{"compound": "CaMg₂Sb₂", "space_group": "P3̄m1, No. 164", "system": "-1% [112̄0] uniaxial strain", "method": "GW (G0W0@LDA)", "computed band gap [eV]": 1.44}
{"compound": "cubic zinc(II) sulfide", "experiment": "band gap = 3.6 eV (sphalerite, at Γ)", "method": "PBE+D3", "computed band gap [eV]": 2.10}